DFT results

- an O vacancy with added 2 F near the interface of monoclinic HfO2(001) on amorphous SiO2, 0.2 Å into the monoclinic HfO2 from interface 1: hybrid DFT (HSE06) (remark: one site in one model; the defect moves or rebonds away from this site; includes a wider rearrangement of the stack; not checked against measurements) binding energy (positive if bound) relative to 2 separate atoms of interstitial F 4.7 Å into the amorphous SiO2 (Fermi level at the VBM of monoclinic HfO2) -0.39 eV, binding energy (positive if bound) relative to 2 separate atoms of interstitial F 4.7 Å into the amorphous SiO2 (Fermi level at mid-gap of monoclinic HfO2) 3.28 eV
- SiO2 on (001) germanium, O atom (bonded to 2 Si at 1.62 to 1.63 Å with an angle of 142°; 5.1 Å into the amorphous SiO2 from the interface) in a stack: PBEsol ΔSCF on HSE06 geometries (remark: atoms' shifts narrowly missed their lab check; one small model of the interface) O 1s binding energy shift relative to the average inside the amorphous SiO2 0.10 eV, initial-state O 1s CLS (vs. a-SiO2 interior average) 0.13 eV, final-state part of the O 1s CLS (vs. a-SiO2 interior mean) -0.03 eV
- isolated neutral B–Cd atom pair, lowest electronic state found: scalar-relativistic r2SCAN energy spacing of the two most stable electronic configurations identified at an interatomic distance of 2.2 Å 0.88 eV
- an extra Pb atom in amorphous Al2O3, charge 0, mean over cells' lowest sites: DD-PBE0 on r2SCAN geometries (remark: not checked against measurements; a learned potential made the glass; charge or spin leaves the guest in some cells) formation energy with μ_Pb set to the energy of an isolated Pb atom 0.67 eV
- freestanding (001)-oriented monoclinic Hf0.5Zr0.5O2 (P21/c) thin film with a thickness of 6 cation layers, Hf and Zr in alternate planes, 2×1 cell, bare: r2SCAN+rVV10 (remark: not checked against measurements) average bond length in cation layer 1 from the surface with the higher vacuum level 2.046 Å, average bond length in cation layer 2 from the surface with the higher vacuum level 2.131 Å, average bond length in cation layer 3 from the surface with the higher vacuum level 2.135 Å, average bond length in cation layer 4 from the surface with the higher vacuum level 2.130 Å, average bond length in cation layer 5 from the surface with the higher vacuum level 2.123 Å, average bond length in cation layer 6 from the surface with the higher vacuum level 2.060 Å
- reaction Ti(CH3NCH2)(N(CH3)2)Cl2* → Ti(N(CH3)2)Cl2* + CH3NCH2* on Si/Ti-terminated C54-TiSi2(131) (axes a < b < c): r2SCAN+rVV10//rev-vdW-DF2 (remark: this method puts whole depositions too far uphill) reaction energy with each species adsorbed separately -0.82 eV
- a-Si3N4 with 4.3 NH2/nm² and 4.3 NH/nm², Mo atom (bonded to 4 N, and to N of the surface) of intact adsorbed Mo(NMe2)4, coverage 0.86 per nm²: PBEsol ΔSCF on r2SCAN+rVV10 geometries (remark: its lab check passed, but had no case like this; one small patch, and a learned potential made the glass; the surface is metastable, as it has a lower form; partly dissociated, with a bond stretched by over 18%; its calibration, in a metal, may not carry over; a bond of the surface opens; less sure for a transition metal in a compound) Mo 3d5/2 core-electron binding energy (CEBE) from the adsorbate-free substrate's vacuum level on a scale anchored to one measured line 233.26 eV
- indium zinc oxide (amorphous, 1 In per 3 Zn), Zn atom (bonded to 4 O; 3.31 Å from the defect) at interstitial H (charge -1; as H on metal; nearest metals Zn at 1.7 Å, Zn at 1.8 Å, Zn at 2.5 Å, Zn at 2.6 Å and Zn at 3.0 Å): LAK on r2SCAN geometries (remark: such values missed their lab check; a learned potential made the glass; usually not the lowest form at this charge; includes a lasting rearrangement of the glass) QCC C_Q for Zn-67 26.0 MHz
- adsorbate-free Cu(111), Br atom (bonded to Zr, and to Cu of the surface; one of 2 alike) of intact adsorbed ZrBr4, coverage 1.14 per nm²: r2SCAN on r2SCAN+rVV10 geometries ground-state QTAIM charge of Br -0.56 e, net Bader charge of the core-ionized bromine atom, core-hole charge included 0.00 e, number of electrons gained by the adsorbate on core-hole formation from Bader analysis, which overestimates the charge transfer 0.66
- TaHF + F⁺ dissociation channel of isolated TaHF2⁺: ωB97M-V//ωB97X-D3(BJ) (remark: not checked against measurements; a ground state's spin is unsure) dissociation energy (T = 0 K) 16.25 eV
- hexagonal YAl3 [P63/mmc, No. 194], native Y interstitial, Y-Al dumbbell on Al's site, oriented about ⟨1-10⟩: PBEsol + dilute-defect thermodynamics with r2SCAN vibrations (remark: not checked against measurements) log10 ceq (per lattice site) at 400 °C, stoichiometric composition -30.3, log₁₀ of the thermal-equilibrium defect concentration per lattice site at 400 °C for an 0.2 at.% Al excess -36.9, log₁₀ of the thermal-equilibrium defect concentration per lattice site at 400 °C for an 0.2 at.% Y excess -20.2
- gaseous AlF(NH2)2, name: diamidofluoroaluminium: r2SCAN-D4//ωB97X-D3(BJ) (remark: not checked against measurements; the ion is at best metastable) EA (adiabatic) -0.04 eV, vertical detachment energy of the anion 0.78 eV